Crystal, System, Theory, Mean length of the stretching bonds [Å], Cartesian force constant between the bond's two atoms (along the bond) [eV/Å²], Hydrogen-bond length from H to O [Å]
α-cristobalite SiO2(101) slab bearing 4.9 single silanols (≡Si-OH) per square nanometer of surface, "band of the O-H stretch of hydrogen-bonded OH bonded to Si (one mode per cell) at the reacting site before the step O-HfCl2(OH)* + H2O → O-HfCl(OH)2* + HCl (earlier: HfCl4 binds at O-H and loses Cl as HCl, then H2O replaces the grafted group's Cl with OH, releasing HCl), 1.6 nm² cell", r²SCAN+rVV10, 0.979, 40.9, 1.76